Simulation summary

With LAK on r2SCAN geometries, we obtain for a Ga atom (neighbours O at 1.82, 1.82, 1.84 and 1.97 Å; nearest metal Zn at 3.06 Å; 5.07 Å from the defect) at an O vacancy holding one H (charge 0; as H on metal; the missing O was bonded to 2 Ga and 1 Zn; nearest metals Ga at 1.8 Å, Zn at 2.0 Å, Ga at 2.4 Å, Ga at 2.6 Å and Zn at 3.2 Å) in a-GaZnO (Ga:Zn = 2:1) (remark: not checked against measurements; a learned potential made the glass; it may ionize in a larger cell; the isotropic part lacks core polarization; this form is never the stable one in HSE06) an isotropic ⁶⁹Ga hyperfine coupling of 114 MHz, a principal ⁶⁹Ga hyperfine value (smallest in size) of 111 MHz, a principal ⁶⁹Ga hyperfine value (middle in size) of 112 MHz and a principal ⁶⁹Ga hyperfine value (largest in size) of 121 MHz.